Computed values

r2SCAN+rVV10 run on single Mo adatom on Cu(100) with Zr in a quarter of its top layer (remark: the adatom is metastable, as it's lower once it enters or rearranges the surface; functionals disagree on its spin; the added element's arrangement is assumed) finished: ΔEex (exchange with a surface atom) = -1.577 eV
DD-PBE0 on HSE06 geometries run on bixbyite In2O3, nitrogen–nitrogen complex (N_O–N_O), charge +3, spin 1/2, about C1 symmetry, nucleus: In with 4 O at 2.06 to 2.12 Å and 2 N at 2.34 to 2.40 Å, 2.4 Å from the atom with the most spin (remark: the isotropic part lacks core polarization) finished: ¹¹⁵In isotropic hyperfine constant = -33.1 MHz, anisotropic ¹¹⁵In hyperfine interaction constant b (A∥ = a + 2b) = 5.78 MHz